Task: estimate the r²SCAN result for a neutral Ru antisite on the Te site (Ru_Te) in Ru1 Se1 Te1 (P2₁3, No. 198) (24-atom cell).
Answer: mean outward shift of the defect site's first shell of neighbours -0.134 Å and largest shift of a host atom 0.141 Å